Simulation summary

N3 Nd1 W1 [Pna2_1], temperature: 300 | Boltzmann equation in r2SCAN | average lattice thermal conductivity at 300 K from the Boltzmann transport equation with r2SCAN 6.03 W/mK | minimum principal component of κ_ph(300 K) from the BTE at the r²SCAN level 5.51 W/mK | highest-to-lowest directional ratio of lattice thermal conductivity κ_l at 300 K obtained by solving the BTE with r2SCAN force constants 1.24 | r2SCAN average phonon linewidth-to-frequency ratio at 300 K 1.7 % | off-diagonal share of κ_lat at 300 K with the r2SCAN meta-GGA 7.00 %
Ga2 N4 Si1 Zn1 [I-42m], temperature: 300, grain: 20 | Boltzmann equation in r2SCAN | average lattice thermal conductivity at 300 K from the Boltzmann transport equation with r2SCAN 74.06 W/mK | minimum principal component of κ_ph(300 K) from the BTE at the r²SCAN level 73.78 W/mK | highest-to-lowest directional ratio of lattice thermal conductivity κ_l at 300 K obtained by solving the BTE with r2SCAN force constants 1.01 | mean relative phonon linewidth at 300 K (BTE, r2SCAN) 0.49 % | ratio of coherence conductivity κ_c to total lattice thermal conductivity κ_L at 300 K (BTE with the r2SCAN functional) 0.19 % | r²SCAN κ_l,avg at T = 300 K and grain size d = 20 nm 8 W/mK
Mo1 S2 Te2 W1 [Pmc2_1], temperature: 300 | Boltzmann equation in r2SCAN+rVV10 | average lattice thermal conductivity at 300 K from the Boltzmann transport equation with r2SCAN 24.88 W/mK | vdW-corrected r2SCAN phonon thermal conductivity κ_ph in the direction of poorest heat conduction at 300 K 3.75 W/mK | highest-to-lowest directional ratio of lattice thermal conductivity κ_l at 300 K obtained by solving the BTE with r2SCAN force constants 10.75 | mean fractional phonon linewidth ⟨Γ/ω⟩ at T = 300 K from vdW-corrected r²SCAN 0.3 % | ratio of coherence conductivity κ_c to total lattice thermal conductivity κ_L at 300 K (BTE with the r2SCAN functional) 0.00 %
Al1 Ga1 Rb2 Sn4 [Cc], temperature: 300 | Boltzmann equation in r2SCAN | average lattice thermal conductivity at 300 K from the Boltzmann transport equation with r2SCAN 0.53 W/mK | minimum principal component of κ_ph(300 K) from the BTE at the r²SCAN level 0.38 W/mK | highest-to-lowest directional ratio of lattice thermal conductivity κ_l at 300 K obtained by solving the BTE with r2SCAN force constants 1.65 | mean relative phonon linewidth at 300 K (BTE, r2SCAN) 4.35 % | ratio of coherence conductivity κ_c to total lattice thermal conductivity κ_L at 300 K (BTE with the r2SCAN functional) 28.15 %